{"formula": "HfRu₆Al₅", "sg": "Immm", "xc": "r2SCAN", "ρλ along the worst axis [×10⁻¹⁶ Ω m²]": 12.4}
{"formula": "MnRh6Al5", "sg": "Cmmm", "xc": "r2SCAN", "C11 [GPa]": 366, "C12 [GPa]": 122, "C13 [GPa]": 138, "C22 [GPa]": 368, "C23 [GPa]": 136, "C33 [GPa]": 352}